DFT-r2SCAN run on WNb2C3(11-21) (P-62m) finished: specific surface energy = 2.87 J/m^2
DFT-r2SCAN run on iron(II) chromite(110) (I41/amd) finished: specific surface energy = 1.47 J/m^2